{"compound": "HCOOH(ads) → HCOO(ads) + H(ads) on Ru(0001) at a C₂H₅ precoverage of 4.9 nm⁻²", "system": "1.02 nm² surface supercell", "method": "harmonic transition-state theory on r2SCAN+rVV10//rev-vdW-DF2", "remark": "the same calculation in rev-vdW-DF2 missed its lab check on clean surfaces' barriers; the layer has a lower arrangement that the search missed; the search may have missed a lower arrangement of the layer", "log10(k_f/s⁻¹) at 200 °C": 11.5, "log10(k_f/s⁻¹) at 300 °C": 11.8, "log10(k_f/s⁻¹) at 400 °C": 12.0, "log10 of the reverse reaction rate per site in s⁻¹ at unit coverages and 300 °C": -0.9}
{"compound": "elementary step Rh(acac)2* + H* → Rh(acac)* + acacH* over Rh(100)", "system": "Hacac: acetylacetone (enol), acac: acetylacetonate", "method": "harmonic transition-state theory on rev-vdW-DF2", "remark": "this method missed its lab check on barriers; the saddle is only one stage's, and another may be higher; DFT didn't follow the whole path", "log10 of the forward reaction rate per site in s⁻¹ at unit coverages and 200 °C": 2.5, "log10 of the forward reaction rate per site in s⁻¹ at unit coverages and 300 °C": 4.4, "log10 of the forward reaction rate per site in s⁻¹ at unit coverages and 400 °C": 5.7, "log10 of the reverse reaction rate per site in s⁻¹ at unit coverages and 300 °C": 3.4}
{"compound": "reaction tmeda* → CH₃N(CH₂)CH₂CH₂N(CH₃)CH₃* + H* on Co/Si-terminated CoSi₂(110)", "system": "tmeda: tetramethylethylenediamine", "method": "harmonic transition-state theory on optB88-vdW//rev-vdW-DF2", "remark": "the same calculation in rev-vdW-DF2 missed its lab check on barriers", "log10(k_f/s⁻¹) at 200 °C": 4.2, "log10(k_f/s⁻¹) at 300 °C": 5.9, "log10(k_f/s⁻¹) at 400 °C": 7.1, "log10 of the reverse reaction rate per site in s⁻¹ at unit coverages and 300 °C": 5.5, "log10 of the reactive uptake coefficient per gas-surface collision at T = 300 °C": -0.5}
{"compound": "reaction IrF* → Ir* + F* on Si-terminated IrSi(011) (axes b < a < c) precovered with 5.1 F per nm²", "system": "1.57 nm² surface supercell", "method": "harmonic transition-state theory on optB88-vdW//rev-vdW-DF2", "remark": "the same calculation in rev-vdW-DF2 missed its lab check on clean surfaces' barriers; the surface itself rearranges", "log10(k_f/s⁻¹) at 200 °C": 7.2, "log10(k_f/s⁻¹) at 300 °C": 8.0, "log10(k_f/s⁻¹) at 400 °C": 8.6}
{"compound": "surface step AlH(CH₃)₂* + CuCl* → AlH(CH₃)₂Cl* + Cu* on the Al/Cu-terminated (101) surface of θ-CuAl₂", "method": "harmonic transition-state theory on r2SCAN+rVV10//rev-vdW-DF2", "remark": "the same calculation in rev-vdW-DF2 missed its lab check on barriers; further bonds break past the saddle", "log10 of the forward reaction rate per site in s⁻¹ at unit coverages and 200 °C": 9.5, "log10 of the forward reaction rate per site in s⁻¹ at unit coverages and 300 °C": 10.0, "log10 of the forward reaction rate per site in s⁻¹ at unit coverages and 400 °C": 10.3}
{"compound": "reaction MoCp(CO)2(NO)* → MoCp(CO)(NO)* + CO* on Mo(321) precovered with 10.8 O per nm²", "system": "1.67 nm² surface supercell", "method": "harmonic transition-state theory on RPBE//rev-vdW-DF2", "remark": "may be too fast, as any rise to the separated fragments isn't counted", "log10(k_f/s⁻¹) at 200 °C": 4.7, "log10(k_f/s⁻¹) at 300 °C": 6.1, "log10(k_f/s⁻¹) at 400 °C": 7.1, "log10(s_r) at 300 °C, with s_r the reactive sticking coefficient without blocking by the layer": -16.0}
{"compound": "formation of Ta(CH₃OH)(NH)* from Ta(CH₃O)(NH₂)* on the N-terminated (10-11) facet of ε-phase TaN", "method": "harmonic transition-state theory on r2SCAN+rVV10//rev-vdW-DF2", "remark": "the same calculation in rev-vdW-DF2 missed its lab check on barriers", "log10(k_f/s⁻¹) at 200 °C": -5.3, "log10(k_f/s⁻¹) at 300 °C": -2.3, "log10(k_f/s⁻¹) at 400 °C": -0.1, "log10(k_rev/s⁻¹) at 300 °C": 8.4}
{"compound": "the reaction NH* → H* + N* on Al-terminated D023-ZrAl3(110)", "method": "harmonic transition-state theory on rev-vdW-DF2", "remark": "this method missed its lab check on barriers", "log10(k_f/s⁻¹) at 200 °C": -0.1, "log10(k_f/s⁻¹) at 300 °C": 2.3, "log10(k_f/s⁻¹) at 400 °C": 3.9, "log10 of the reverse reaction rate per site in s⁻¹ at unit coverages and 300 °C": 2.8}
{"compound": "C₂H₅(a) → CH₃CH(a) + H(a) on Al-terminated Al₃Ti(110) predosed to a coverage of 10.7 C atoms/nm²", "system": "1.4 nm² surface supercell", "method": "harmonic transition-state theory on optB88-vdW//rev-vdW-DF2", "remark": "the same calculation in rev-vdW-DF2 missed its lab check on clean surfaces' barriers; the surface itself rearranges; the layer rearranges into a lower form than its reference; the layer has a lower arrangement that the search missed; the barrier may be too high, as the path starts above the reactants' lowest state; counts from the reactant's rearranged layer; the top may be too high, as its layer is in a higher form than the reactant's; may include a further rebuilding of the surface", "log10(k_f/s⁻¹) at 200 °C": -6.0, "log10(k_f/s⁻¹) at 300 °C": -2.8, "log10(k_f/s⁻¹) at 400 °C": -0.5}
{"compound": "reaction CH₂CC(O)O* + O* → CHCC(O)O* + OH* on the Ir(100) surface", "method": "harmonic transition-state theory on r2SCAN+rVV10//rev-vdW-DF2", "remark": "the same calculation in rev-vdW-DF2 missed its lab check on barriers", "log10 of the forward reaction rate per site in s⁻¹ at unit coverages and 200 °C": 2.1, "log10 of the forward reaction rate per site in s⁻¹ at unit coverages and 300 °C": 3.9, "log10 of the forward reaction rate per site in s⁻¹ at unit coverages and 400 °C": 5.1, "log10 of the reverse reaction rate per site in s⁻¹ at unit coverages and 300 °C": 1.8}
{"compound": "SiF₂N(CH₃)₂* scission to SiFN(CH₃)₂* + F* on Si-terminated ZrSi₂ (021) (axis convention c < a < b)", "method": "harmonic transition-state theory on r2SCAN+rVV10//rev-vdW-DF2", "remark": "the same calculation in rev-vdW-DF2 missed its lab check on barriers", "log10(k_f/s⁻¹) at 200 °C": -1.5, "log10(k_f/s⁻¹) at 300 °C": 0.9, "log10(k_f/s⁻¹) at 400 °C": 2.6, "log10 of the reverse reaction rate per site in s⁻¹ at unit coverages and 300 °C": 1.8}
{"compound": "the reaction C2* → 2 C* on Al/Co-terminated CoAl(110) precovered with 3.3 I per nm²", "system": "0.91 nm² cell", "method": "harmonic transition-state theory on r2SCAN+rVV10//rev-vdW-DF2", "remark": "the same calculation in rev-vdW-DF2 missed its lab check on clean surfaces' barriers; the barrier may be too high, as the path starts above the reactants' lowest state; the saddle has no imaginary mode on a rigid slab; the surface itself rearranges; the slab's lower magnetic state isn't used", "log10(k_f/s⁻¹) at 200 °C": -6.8, "log10(k_f/s⁻¹) at 300 °C": -3.4, "log10(k_f/s⁻¹) at 400 °C": -1.0, "log10 of the reverse reaction rate per site in s⁻¹ at unit coverages and 300 °C": -7.1}
{"compound": "surface reaction SiClI_ads → SiI_ads + Cl_ads on tetragonal MoSi₂(110) terminated by both Mo and Si atoms", "method": "harmonic transition-state theory on RPBE//rev-vdW-DF2", "log10(k_f/s⁻¹) at 200 °C": 9.0, "log10(k_f/s⁻¹) at 300 °C": 9.6, "log10(k_f/s⁻¹) at 400 °C": 10.1, "log10 of the reverse reaction rate per site in s⁻¹ at unit coverages and 300 °C": 7.5}
{"compound": "reaction Ti(N(CH3)2)2Cl2* → Ti(CH3NCH2)(N(CH3)2)Cl2* + H* on Si-terminated C54-TiSi2(111) precovered with 3.7 N(CH3)2 per nm²", "system": "1.36 nm² surface supercell", "method": "harmonic transition-state theory on r2SCAN+rVV10//rev-vdW-DF2", "remark": "the same calculation in rev-vdW-DF2 missed its lab check on clean surfaces' barriers; may be too fast, as any rise to the separated fragments isn't counted", "log10(k_f/s⁻¹) at 200 °C": -3.7, "log10(k_f/s⁻¹) at 300 °C": -0.9, "log10(k_f/s⁻¹) at 400 °C": 1.0, "log10(s_r) at 300 °C, with s_r the reactive sticking coefficient without blocking by the layer": -14.2}
{"compound": "the reaction AlH(N(CH3)3)* → AlH* + N(CH3)3* on Al/Cu-terminated η2-CuAl(001) (axes b < c < a)", "method": "harmonic transition-state theory on optB88-vdW//rev-vdW-DF2", "remark": "the same calculation in rev-vdW-DF2 missed its lab check on barriers", "log10(k_f/s⁻¹) at 200 °C": 6.6, "log10(k_f/s⁻¹) at 300 °C": 7.8, "log10(k_f/s⁻¹) at 400 °C": 8.6, "log10 of the reverse reaction rate per site in s⁻¹ at unit coverages and 300 °C": 6.4}
{"compound": "AlClI₂* → AlI₂* + Cl* on the Al-terminated NiAl(100) surface", "method": "harmonic transition-state theory on rev-vdW-DF2", "remark": "this method missed its lab check on barriers", "log10(k_f/s⁻¹) at 200 °C": 10.0, "log10(k_f/s⁻¹) at 300 °C": 10.5, "log10(k_f/s⁻¹) at 400 °C": 10.9, "log10 of the reactive uptake coefficient per gas-surface collision at T = 300 °C": 0.0}
{"compound": "H* + MoO₂Br₂* → HBr* + MoO₂Br* on Si-terminated Mo₅Si₃(110)", "method": "harmonic transition-state theory on rev-vdW-DF2", "remark": "this method missed its lab check on barriers; a much lower path may exist", "log10 of the forward reaction rate per site in s⁻¹ at unit coverages and 200 °C": -7.7, "log10 of the forward reaction rate per site in s⁻¹ at unit coverages and 300 °C": -3.8, "log10 of the forward reaction rate per site in s⁻¹ at unit coverages and 400 °C": -1.0, "log10 of the reverse reaction rate per site in s⁻¹ at unit coverages and 300 °C": 5.2}
{"compound": "cyclo[CCHCHCHCH](ads) → CHCHCHCHC(ads) on Pt(111)", "method": "harmonic transition-state theory on r2SCAN+rVV10//rev-vdW-DF2", "remark": "the same calculation in rev-vdW-DF2 missed its lab check on barriers", "log10(k_f/s⁻¹) at 200 °C": -0.3, "log10(k_f/s⁻¹) at 300 °C": 2.1, "log10(k_f/s⁻¹) at 400 °C": 3.8, "log10(k_rev/s⁻¹) at 300 °C": -3.8}
{"compound": "the reaction CH2CC* → CHCC* + H* on Al/Ru-terminated RuAl(110)", "method": "harmonic transition-state theory on rev-vdW-DF2", "remark": "this method missed its lab check on barriers", "log10(k_f/s⁻¹) at 200 °C": 9.0, "log10(k_f/s⁻¹) at 300 °C": 9.7, "log10(k_f/s⁻¹) at 400 °C": 10.1, "log10 of the reverse reaction rate per site in s⁻¹ at unit coverages and 300 °C": 7.3}
{"compound": "the reaction Ni(CH2CHCH2)(Cp)* → Ni(CH2CHCH)(Cp)* + H* on Al-terminated Ni2Al3(10-11)", "method": "harmonic transition-state theory on RPBE//rev-vdW-DF2", "remark": "the barrier may be too low, as DFT didn't follow the whole path", "log10(k_f/s⁻¹) at 200 °C": 7.2, "log10(k_f/s⁻¹) at 300 °C": 8.3, "log10(k_f/s⁻¹) at 400 °C": 9.0, "log10 of the reverse reaction rate per site in s⁻¹ at unit coverages and 300 °C": -8.5, "log10 of the reactive uptake coefficient per gas-surface collision at T = 300 °C": -6.0}
{"compound": "the reaction SiCl2F2* → SiClF2* + Cl* on Ni/Si-terminated NiSi(010) (axes b < a < c)", "method": "harmonic transition-state theory on rev-vdW-DF2", "remark": "this method missed its lab check on barriers", "log10(k_f/s⁻¹) at 200 °C": 7.8, "log10(k_f/s⁻¹) at 300 °C": 8.5, "log10(k_f/s⁻¹) at 400 °C": 9.1, "log10 of the reverse reaction rate per site in s⁻¹ at unit coverages and 300 °C": -0.6, "log10 of the reactive uptake coefficient per gas-surface collision at T = 300 °C": -5.1}